DFT results

amorphous Al2O3 with 7.2×10¹⁴ F atoms/cm², reaction Al(CH3)3* → Al vacancy + Al(CH3)3(g) at a top Al atom (originally bonded to 2 O and 2 F), 1.11 nm² surface cell
functional: rev-vdW-DF2//r2SCAN+rVV10
remark: not checked against measurements; a state may be metastable; one patch of a glass that a learned potential made; the surface is metastable, as it has a lower form
E_des(etch product): 1.19 eV